Computed values

formula & symmetry & case & functional & remark & result \\
\hline
amorphous multicomponent oxide with In, Ga and Zn cations in a mole ratio of 2:1:2 & - & O atom (bonded to 1 In and 3 Ga; 2.80 Å from the defect) at an O vacancy holding one H (charge -1; as H on metal; the missing O was bonded to 1 In, 1 Ga and 1 Zn; nearest metals Ga at 1.9 Å, Zn at 1.9 Å, In at 2.2 Å, In at 3.5 Å and Ga at 3.5 Å) & r²SCAN & such values missed their lab check; a learned potential made the glass; it may ionize in a larger cell; metals trap two of the electrons, and in HSE06 such forms are almost never as stable as charge +1 & ¹⁷O C_Q 1.75 MHz; electric-field-gradient (EFG) asymmetry η 0.83 \\
α-aluminum fluoride & - & Zn interstitial, in the growth that favours it most, with chemical potentials relative to the elements of 0 eV for Zn & r2SCAN with HSE06 band edges & a lower state may be missing; not checked against measurements & E_form at the VBM (q = +1) -2.29 eV; E_form at the VBM (q = 0) 5.00 eV \\
m-hafnium oxide & - & Ti incorporated on the Hf sublattice, net spin 1 μB at charge +1 and 0 μB at charge 0 & DD-r2SCAN & - & generalized coordinate change ΔQ, charge states +1/0 3.05 amu^½ Å; maximum ionic displacement between the +1 and 0 charge states 0.23 Å \\
SiHF* ⟶ SiF* + H* at the Ni-terminated (100) facet of δ-phase Ni2Si (lattice constants b < a < c) & - & - & rev-vdW-DF2 & - & Si–H distance in the transition state, breaking bond 2.19 Å; ν‡ (magnitude of the imaginary frequency, fixed slab) 527 cm-1; net QTAIM charge on the adsorbate in the transition state 0.28 e; ZPE correction to Ea,fwd -0.06 eV \\
tantalum nitride & P-6m2 & free-standing [2-1-10] nanowire (d = 1.14 nm), 28 atoms per repeat, as Ta14N14, 300 K, current along the wire & RPBE on rescaled r2SCAN geometries & not checked against measurements & conductance in the ballistic limit 5.79 G₀; Sharvin conductance per unit cross section GSh/A 0.429 ×10¹⁵ S/m²; ballistic conductance per unit area relative to bulk 10.4; (σ/τ)/(σ/τ)_bulk at equal constant τ 10.4; relative contribution of the majority spin channel to the total ballistic conductance 51 % \\
a-Ta2O5 with an OH site density of 4.7 sites/nm² & - & (ethylcyclopentadienyl)(pyrrolyl)ruthenium adsorbed, 1.27 nm² cell & transition-state theory on r2SCAN+rVV10 & not checked against measurements; one patch of a glass that a learned potential made; the slab has a lower form & activation energy for molecular desorption from the Arrhenius equation at 250 °C 1.83 eV; log10 of the prefactor of molecular desorption in s⁻¹ at 250 °C 18.7; decadic logarithm of the molecular desorption rate constant in s⁻¹ at 150 °C -3.1; decadic logarithm of the molecular desorption rate constant in s⁻¹ at 250 °C 1.1; decadic logarithm of the molecular desorption rate constant in s⁻¹ at 350 °C 3.9; decadic logarithm of the molecular desorption rate constant in s⁻¹ at 450 °C 5.9 \\
near-interfacial V_O in an amorphous HfO2/In2O3 bilayer, both layers amorphous & - & 1.3 Å into the amorphous In2O3 from interface 1, at a site bonded to 1 Hf + 3 In & HSE & one site in one model; one charge is only metastable; a nearby site is lower; a lower state of another sort isn't counted; not converged with the cell's size; a lower structure may be missing; this method missed its lab check & +2/0 trap level above the valence band edge of amorphous In2O3 3.15 eV; (+2/0) charge transition level below the CBM of amorphous In2O3 -1.12 eV; +2/0 trap level above the valence band edge of amorphous HfO2 3.43 eV; (+2/0) charge transition level below the CBM of amorphous HfO2 2.13 eV \\
polar orthorhombic (Pca21) Hf0.5Zr0.5O2 & - & (101) film at 0% biaxial strain, one quasi-random Hf16Zr16O64 cell, single domain, axis 1 the long one and 3 along the polarization as counted from fluorite & DFT-LDA & not checked against measurements & e33 -1.62 C m⁻²; e31 -1.23 C m⁻²; e32 -1.52 C m⁻²; e15 -0.17 C m⁻²; e24 0.74 C m⁻² \\
clean Si(001)-2×1, strained by +3.0% in its plane & - & reaction 2 P (top layer) → P2(g) + a dimer vacancy (desorption of a group V dimer) at the two atoms of one dimer (bare P and bare P), 2.51 nm² cell & HSE06-D3(BJ)//r2SCAN+rVV10 & not checked against measurements; no saddle was found & activation barrier from the start of the path 5.26 eV; effective energy barrier including the desorption step (largest climb from any state to any later state) 5.28 eV \\
bare (110)-oriented tungsten surface & - & Cl atom (bonded to Si, and to W of the surface; one of 3 alike) of intact adsorbed SiHCl3, coverage 0.88 per nm² & r2SCAN ΔSCF on r2SCAN+rVV10 geometries & its lab check passed, but had no case like this; at best metastable, as a reacted form is lower & Cl 2p3/2 binding energy (referenced to the Fermi level, calibrated to one measured line) 200.83 eV \\
tetragonal (P42/nmc) Hf0.5Zr0.5O2 with Ce on 12.5% of the cation sites & - & clamped to the polar phase's (111) plane at 0% biaxial strain, in its own lowest orientation, one quasi-random Hf14Zr14Ce4O64 cell & DFT-LDA & not checked against measurements & tr(ε∞)/3 5.75 \\
one N atom replacing one O atom in amorphous In-Ga-Zn oxide (In:Ga:Zn atomic ratio 2:1:3) & - & at an O site originally bonded to In at 2.05 Å, Zn at 2.16 Å, In at 2.28 Å, In at 2.29 Å & DD-PBE0 & a learned potential made the glass; not checked against measurements, and a related check on crystals missed; one site in one model & reaction energy ΔE for V_O (charge 0) + ½N2 → filled site (charge -1) with EF at the conduction band minimum (negative if favourable) 0.80 eV; reaction energy ΔE for V_O (charge +2) + ½N2 → filled site (charge -1) with EF at the conduction band minimum (negative if favourable) 0.79 eV \\